Computed values

r2SCAN + Landauer transport gives Ru at the (221)[11̄0] Σ9 STGB of fcc Ir (solute in place of Ir, solute density per area 1.13 nm⁻²) (remark: this method missed its lab check on pure metals' clean boundaries; may not be converged) a segregation-induced change in GB specific resistance of 0.009 fΩ m², a specific resistance (resistance × area) of 0.643 fΩ m², an average electron reflection coefficient of 55.7 % and a conductance per area from the Landauer formula of 0.8665 ×10¹⁵ S/m².